Simulation summary

- HLaSe (P6₃/mmc): r2SCAN meta-GGA magnitude of e²qQ/h at the H site 0.026 MHz, max. NQR freq. (H) 0.019 MHz, principal component of the electric field gradient at the selenium site 2.77 ×10²¹ V/m², η_Q(Se) 0.00
- Br₆CaSrTl₂ (R3): r2SCAN+rVV10 magnitude of e²qQ/h at the Ca site 0.426 MHz, max. NQR freq. (Ca) 0.091 MHz